Simulation summary

crystal; symmetry; system; method; remark; result
Hf2Mn3Ir; R-3m; double counting: fixed, bands: r2scan, kelvin: 300; r²SCAN+DMFT at 300 K with a fixed double counting, paramagnetic; -; "DMFT gap in the paramagnetic phase 0.0 eV; largest long-lived local moment along one axis in paramagnetic DMFT 1.06 Bohr magnetons; maximum instantaneous local moment along a single axis (DMFT) 2.39 Bohr magnetons"
Nb6PtIn; Pm-3; -; PBEsol+DMFT at 600 K with a fixed double counting, paramagnetic; -; "DMFT gap in the paramagnetic phase 0.0 eV; m*/m_band (DMFT) 1.13; Sommerfeld coefficient γ per formula unit from DMFT 37.6 mJ/(mol K²); DMFT local moment μ_loc (instantaneous) 1.744 Bohr magnetons; long-time local moment from DMFT 0.17 Bohr magnetons"
La2Rh5B4; Fmmm; -; PBEsol+DMFT at 600 K with a fixed double counting, paramagnetic; -; "DMFT gap in the paramagnetic phase 0.0 eV; m*/m_band (DMFT) 1.06; Sommerfeld coefficient γ per formula unit from DMFT 11.3 mJ/(mol K²); DMFT local moment μ_loc (instantaneous) 1.259 Bohr magnetons; long-time local moment from DMFT 0.07 Bohr magnetons"
Ca2Pt2Ge; Fdd2; -; r²SCAN+DMFT at 600 K with a fixed double counting, paramagnetic; -; "DMFT gap in the paramagnetic phase 0.0 eV; m*/m_band (DMFT) 1.01; Sommerfeld coefficient γ per formula unit from DMFT 3.5 mJ/(mol K²); maximum instantaneous local moment along a single axis (DMFT) 0.75 Bohr magnetons; largest long-lived local moment along one axis in paramagnetic DMFT 0.00 Bohr magnetons"
ordered Mn5Ge1.5Si1.5; P-62m; -; PBEsol+DMFT at 600 K with a fixed double counting, paramagnetic; -; "DMFT gap in the paramagnetic phase 0.0 eV; maximum instantaneous local moment along a single axis (DMFT) 3.26 Bohr magnetons; long-time local moment from DMFT 2.96 Bohr magnetons"
YFe4Ge2; Pnnm; -; PBEsol+DMFT at 600 K with a fixed double counting, paramagnetic; -; "DMFT gap in the paramagnetic phase 0.0 eV; m*/m_band (DMFT) 3.79; Sommerfeld coefficient γ per formula unit from DMFT 150.5 mJ/(mol K²); maximum instantaneous local moment along a single axis (DMFT) 2.31 Bohr magnetons; largest long-lived local moment along one axis in paramagnetic DMFT 1.72 Bohr magnetons"
TiPtSi; Pnma; -; r²SCAN+DMFT at 600 K with a fixed double counting, paramagnetic; -; "DMFT gap in the paramagnetic phase 0.0 eV; m*/m_band (DMFT) 1.20; Sommerfeld coefficient γ per formula unit from DMFT 1.1 mJ/(mol K²); maximum instantaneous local moment along a single axis (DMFT) 1.61 Bohr magnetons; largest long-lived local moment along one axis in paramagnetic DMFT 0.10 Bohr magnetons"
CoNi3; P63/mmc; double counting: fixed, bands: r2scan, kelvin: 600; r²SCAN+DMFT at 600 K with a fixed double counting, paramagnetic; -; DMFT gap in the paramagnetic phase 0.0 eV
PrMnCoSi2; I-4m2; double counting: fixed, bands: pbesol, kelvin: 600; PBEsol+DMFT at 600 K with a fixed double counting, paramagnetic; "4f levels left out; 4f moments left out"; "DMFT gap in the paramagnetic phase 0.0 eV; largest long-lived local moment along one axis in paramagnetic DMFT 2.46 Bohr magnetons; maximum instantaneous local moment along a single axis (DMFT) 2.92 Bohr magnetons"
NaTi2O4; Pnma; -; r²SCAN+DMFT at 600 K with a fixed double counting, paramagnetic; -; "DMFT gap in the paramagnetic phase 0.0 eV; DMFT local moment μ_loc (instantaneous) 1.261 Bohr magnetons; long-time local moment from DMFT 0.30 Bohr magnetons"
Ti10Al3Sb3; Fmm2; double counting: fixed, bands: r2scan, kelvin: 600; r²SCAN+DMFT at 600 K with a fixed double counting, paramagnetic; -; "DMFT gap in the paramagnetic phase 0.0 eV; m*/m_band (DMFT) 1.22; Sommerfeld coefficient γ per formula unit from DMFT 25.4 mJ/(mol K²); largest long-lived local moment along one axis in paramagnetic DMFT 0.19 Bohr magnetons; maximum instantaneous local moment along a single axis (DMFT) 1.65 Bohr magnetons"
In2Nb3S6; R32; -; PBEsol+DMFT at 600 K with a fixed double counting, paramagnetic; -; "DMFT gap in the paramagnetic phase 0.0 eV; m*/m_band (DMFT) 1.11; Sommerfeld coefficient γ per formula unit from DMFT 8.0 mJ/(mol K²); DMFT local moment μ_loc (instantaneous) 1.693 Bohr magnetons; long-time local moment from DMFT 0.13 Bohr magnetons"